Calculated properties

formula, system, functional, remark, core-level C 1s binding-energy shift (relative to C bonded to 3 H and C in gaseous tBuCOOH) [eV]
α-cristobalite SiO₂(101) slab terminated by 2.4 Me3SiO and 2.4 OH groups per nm² of surface, "C atom (in C5H10O2; bonded to 3 H and C; one of 3 alike) of reacted tBuCOOH (turned into C6H13O2 (with CH3 from the slab, on Si)), adsorption density 0.61 nm⁻²", PBEsol ΔSCF on r2SCAN+rVV10 geometries, not checked against measurements; one of several forms of this termination; other products may be lower, -0.87